Computed values

At the DFT (r2SCAN) level, iridium substituting for titanium (Ir_Ti) in NiAs-type TiSe (1 in every 18 substituted) (remark: doubtful: the cells may differ in a second way, such as a distortion that only some of them made, so their differences needn't come from the stated change) shows a lattice parameter a of 3.499 Å, a c-axis length of 6.567 Å, an average nearest-neighbor distance at the 6-coordinate dopant site of 2.574 Å and a relative change in mean atomic volume of 1.469 %.
At the DFT (r2SCAN) level, oxygen substituting for nitrogen (O_N) in orthorhombic Zr3GaN (Cmcm, no. 63) (1 in every 6 substituted) shows a lattice parameter a of 3.406 Å, a unit-cell parameter b of 11.38 Å, a c-axis length of 8.836 Å, an average nearest-neighbor distance at the 6-coordinate dopant site of 2.305 Å and a relative change in mean atomic volume of -0.220 %.
At the r2SCAN+D3(BJ) level, Sb substituting for Se (site 5 of 7) in TiPt4S3Se7 (Cm) (14.3% Sb) shows a lattice parameter a of 12.48 Å, a unit-cell parameter b of 3.653 Å, a c-axis length of 13.60 Å, an average nearest-neighbor distance at the 3-coordinate dopant site of 2.653 Å and a relative change in mean atomic volume of -0.854 %.
According to DFT (r2SCAN), trigonal NaSr2Ta3O9 (P-3m1, no. 164) has a lattice parameter a of 5.663 Å and a c-axis length of 6.933 Å.
According to DFT (PBEsol), gallium substituting for germanium (Ga_Ge) in hexagonal Mn6Ge2P (P-62m, no. 189) (1 in every 6 substituted) has a lattice parameter a of 6.402 Å, a c-axis length of 3.008 Å, an average nearest-neighbor distance at the 9-coordinate dopant site of 2.491 Å and a relative change in mean atomic volume of -0.294 %.
When WO3 (P4/nmm) is measured, a = 5.25, c = 3.915 Å (α (tetragonal), phase stable 720 to 900 C). At the DFT (PBEsol) level, alpha-WO3 (P4/nmm, no. 129) shows a lattice parameter a of 5.315 Å and a c-axis length of 3.932 Å.
According to DFT (r2SCAN), B substituting for C in HgFeC4N4S4 (I-4) (12.5% B) has a lattice parameter a of 11.15 Å, a c-axis length of 4.613 Å, a ⟨dNN⟩ at the dopant site of 1.286 Å and a relative change in mean atomic volume of 1.395 %.
At the DFT (r2SCAN) level, trigonal Zr2Ni12Si7 (P-3, no. 147) shows a lattice parameter a of 9.145 Å and a c-axis length of 3.544 Å.
In experiments on Pt3Ga (I4/mcm), a = 5.492, c = 7.81 Å (γ1', SiU3 type). At the DFT (r2SCAN) level, tetragonal Pt3Ga (I4/mcm, no. 140) shows a lattice parameter a of 5.497 Å, a c-axis length of 7.928 Å, a density ρ of 18.16 g/cm³, a ⟨dNN⟩ of 2.600 Å and a minimum nearest-neighbour distance of 2.550 Å.
According to DFT (r2SCAN), antimony substituting for sulfur (Sb_S) (next to 3 Cd and 1 Mg) in monoclinic Mg2Cd3HgS6 (Cm, no. 8) (1 in every 18 substituted) has a lattice parameter a of 15.35 Å, a unit-cell parameter b of 4.148 Å, a c-axis length of 9.812 Å, an average nearest-neighbor distance at the 4-coordinate dopant site of 2.756 Å and a relative change in mean atomic volume of 1.814 %.
At the hybrid DFT (HSE06) level, rhombohedral YScAl2N4 (R3m, no. 160) shows a lattice parameter a of 3.103 Å, a c-axis length of 30.31 Å, a density ρ of 4.809 g/cm³, a ⟨dNN⟩ of 2.165 Å and a minimum nearest-neighbour distance of 2.106 Å.
At the DFT (r2SCAN) level, tantalum substituting for zirconium (Ta_Zr) (site 2 of 2) in orthorhombic Zr3Ni4Bi2Sb2 (Fmm2, no. 42) (1 in every 9 substituted) shows a lattice parameter a of 8.634 Å, a unit-cell parameter b of 8.633 Å, a c-axis length of 12.18 Å, an average nearest-neighbor distance at the 4-coordinate dopant site of 2.504 Å and a relative change in mean atomic volume of -0.713 %.
At the DFT (r2SCAN) level, antimony substituting for tin (Sb_Sn) (site 3 of 3) in monoclinic Mg6Sn5Bi (C2/m, no. 12) (1 in every 10 substituted) shows a lattice parameter a of 9.610 Å, a unit-cell parameter b of 14.90 Å, a c-axis length of 4.614 Å, an average nearest-neighbor distance at the 12-coordinate dopant site of 3.284 Å and a relative change in mean atomic volume of 0.386 %.
According to DFT (r2SCAN), phosphorus substituting for silicon (P_Si) (site 2 of 4) in tetragonal CSi7 (P-4m2, no. 115) (1 in every 28 substituted) has a lattice parameter a of 3.661 Å, a c-axis length of 10.36 Å, an average nearest-neighbor distance at the 4-coordinate dopant site of 2.212 Å and a relative change in mean atomic volume of -0.033 %.
According to DFT (PBEsol), tin substituting for indium (Sn_In) (site 1 of 2) in a sheet of In2Te3 (1 in every 14 substituted) has a lattice parameter a of 4.206 Å, a unit-cell parameter b of 4.261 Å, a vertical distance between the top and bottom atoms of 7.299 Å, an average nearest-neighbor distance at the 4-coordinate dopant site of 2.942 Å and a change in the in-plane area per atom of -1.174 %.
According to DFT (r2SCAN), trigonal Ti2CuAl3 (P3m1, no. 156) has a lattice parameter a of 2.836 Å and a c-axis length of 13.28 Å.
At the DFT (r2SCAN) level, silver substituting for rhodium (Ag_Rh) in tetragonal Ir2RhGa4 (I4/mmm, no. 139) (1 in every 4 substituted) shows a lattice parameter a of 6.090 Å, a c-axis length of 5.824 Å, an average nearest-neighbor distance at the 8-coordinate dopant site of 2.731 Å and a relative change in mean atomic volume of 1.661 %.
According to DFT (r2SCAN), tetragonal TiRu3RhAl3 (P4mm, no. 99) has a lattice parameter a of 3.015 Å and a c-axis length of 11.96 Å.
According to DFT (r2SCAN), Hf2Nb2CN2 (Imm2) has a lattice parameter a of 4.480 Å, a unit-cell parameter b of 4.484 Å and a c-axis length of 8.957 Å.
According to DFT (r2SCAN), tetragonal La2Ni3Zn5 (P-4m2, no. 115) has a lattice parameter a of 4.008 Å and a c-axis length of 10.96 Å.
According to DFT (r2SCAN), iron substituting for aluminum (Fe_Al) in orthorhombic NiZnAl4 (Fddd, no. 70) (1 in every 16 substituted) has a lattice parameter a of 8.196 Å, a unit-cell parameter b of 8.195 Å, a c-axis length of 11.37 Å, an average nearest-neighbor distance at the 10-coordinate dopant site of 2.701 Å and a relative change in mean atomic volume of -0.539 %.
At the DFT (r2SCAN) level, chlorine substituting for fluorine (Cl_F) (4-fold site) in tetragonal Rb2NaNbOF5 (I4mm, no. 107) (1 in every 20 substituted) shows a lattice parameter a of 6.242 Å, a c-axis length of 8.541 Å, an average nearest-neighbor distance at the 2-coordinate dopant site of 2.448 Å and a relative change in mean atomic volume of 3.630 %.
At the DFT (r2SCAN) level, phosphorus substituting for silicon (P_Si) (site 9 of 11) in monoclinic Ge4Si11C (Pm, no. 6) (1 in every 22 substituted) shows a lattice parameter a of 6.556 Å, a unit-cell parameter b of 3.803 Å, a c-axis length of 12.52 Å, an average nearest-neighbor distance at the 4-coordinate dopant site of 2.325 Å and a relative change in mean atomic volume of -0.709 %.
According to r2SCAN+D3(BJ), zinc substituting for aluminum (Zn_Al) in monoclinic AlSCl (P21/m, no. 11) (1 in every 8 substituted) has a lattice parameter a of 5.326 Å, a unit-cell parameter b of 3.656 Å, a c-axis length of 7.370 Å, an average nearest-neighbor distance at the 4-coordinate dopant site of 2.359 Å and a relative change in mean atomic volume of -0.973 %.